- H_Ru in RuAl(100) (Al-terminated, site depth 4.3 Å), H sits at the side of the vacancy, whose formation is included: rev-vdW-DF2 signed vertical distance of H above the clean slab's top atoms -5.60 Å, deviation of the hydrogen atom from the regular lattice position 1.29 Å, distance between H and the closest Ru atom 1.65 Å, Bader net atomic charge Q(H) -0.42 e, maximum host-atom displacement 0.04 Å
- adatom of hydrogen on the IrSi(011) surface terminated by silicon atoms, axes b < a < c, 1.3 H atoms/nm², most stable site: rev-vdW-DF2 signed vertical distance of H above the clean slab's top atoms 0.89 Å, distance between H and the closest Ir atom 1.61 Å, Bader net atomic charge Q(H) -0.06 e
- TS geometry for migration of atomic hydrogen into Rh(110), H areal density 1.6 nm⁻², path endpoints: lowest-energy sites on the surface and up to 2.15 Å below it: rev-vdW-DF2 signed vertical distance of H above the clean slab's top atoms -0.59 Å, distance between H and the closest Rh atom 1.70 Å, Bader net atomic charge Q(H) -0.10 e
- interstitial H in the Ir(111) subsurface, hydrogen overlayer of 15.5 atoms/nm² (9 per cell), most loosely bound atom at its most stable interstitial site 2.15–4.3 Å deep, others left adsorbed: rev-vdW-DF2 signed vertical distance of H above the clean slab's top atoms -3.37 Å, distance between H and the closest Ir atom 1.90 Å, r(H···H) to the closest other H in the layer 4.66 Å, Bader net atomic charge Q(H) 0.00 e
- H_Al defect in the first atomic plane of the Al-terminated (001) facet of θ-CuAl2, H sits at the side of the vacancy, whose formation is included: rev-vdW-DF2 (remark: metastable, as the impurity lies lower away from the site) signed vertical distance of H above the clean slab's top atoms 1.08 Å, deviation of the hydrogen atom from the regular lattice position 2.17 Å, distance between H and the closest Al atom 1.74 Å, Bader net atomic charge Q(H) -0.78 e, maximum host-atom displacement 0.43 Å
- interstitial H atom just below the stepped (321) surface of molybdenum, most favorable subsurface site in the top 2.15 Å for the most weakly adsorbed atom at a coverage of 10.8 H atoms per nm² (6 per supercell), the rest left on the surface: rev-vdW-DF2 signed vertical distance of H above the clean slab's top atoms -0.72 Å, distance between H and the closest Mo atom 1.80 Å, H-to-nearest-H distance 2.17 Å, r(H···H) to the closest other H in the layer 2.17 Å, Bader net atomic charge Q(H) -0.49 e
- interstitial H in the W(110) subsurface, 1.8 H/nm², most stable site at depth ≤ 2.15 Å: rev-vdW-DF2 signed vertical distance of H above the clean slab's top atoms -0.96 Å, distance between H and the closest W atom 1.81 Å, Bader net atomic charge Q(H) -0.47 e
- transition state for diffusion of H into the Si-terminated C54-TiSi2(111) surface, axes a < b < c, the most weakly bound atom of an adsorbed layer of 10.3 H atoms/nm² (7 per cell), with the others left on the surface, between its most stable site on the surface and that up to 2.15 Å deep: rev-vdW-DF2 (remark: the clean surface is partly reconstructed; the layer reconstructs the surface, and other reconstructions may be lower) signed vertical distance of H above the clean slab's top atoms -3.17 Å, distance between H and the closest Si atom 1.69 Å, distance between H and the closest Ti atom 1.74 Å, r(H···H) to the closest other H in the layer 3.92 Å, Bader net atomic charge Q(H) -0.69 e
- H_Ir in IrAl(110) (Al/Ir-terminated, site depth 0.3 Å), H sits at the side of the vacancy, whose formation is included: rev-vdW-DF2 signed vertical distance of H above the clean slab's top atoms 1.03 Å, deviation of the hydrogen atom from the regular lattice position 2.36 Å, distance between H and the closest Ir atom 1.69 Å, distance between H and the closest Al atom 2.02 Å, Bader net atomic charge Q(H) -0.31 e, maximum host-atom displacement 0.15 Å
- transition state for diffusion of H into the Si-terminated tetragonal WSi2(112) surface, adsorbed hydrogen at 9.7 atoms per nm² (8 per cell), only the most loosely bound atom going subsurface, between its most favorable sites on the surface and at most 2.15 Å below it: rev-vdW-DF2 signed vertical distance of H above the clean slab's top atoms -1.86 Å, distance between H and the closest Si atom 1.65 Å, distance between H and the closest W atom 1.74 Å, r(H···H) to the closest other H in the layer 3.77 Å, Bader net atomic charge Q(H) -0.62 e
- subsurface H interstitial in NiSi(010) (Ni/Si termination), axes b < a < c, 1.7 H atoms/nm², most stable site up to 2.15 Å deep: rev-vdW-DF2 signed vertical distance of H above the clean slab's top atoms -0.97 Å, distance between H and the closest Ni atom 1.57 Å, distance between H and the closest Si atom 1.77 Å, Bader net atomic charge Q(H) -0.34 e
- H substituting for one Al atom in the top layer of Al/Ni-terminated NiAl(110), H sits at the side of the vacancy, whose formation is included: rev-vdW-DF2 signed vertical distance of H above the clean slab's top atoms 0.71 Å, deviation of the hydrogen atom from the regular lattice position 2.39 Å, distance between H and the closest Ni atom 1.71 Å, distance between H and the closest Al atom 1.97 Å, Bader net atomic charge Q(H) -0.43 e, maximum host-atom displacement 0.11 Å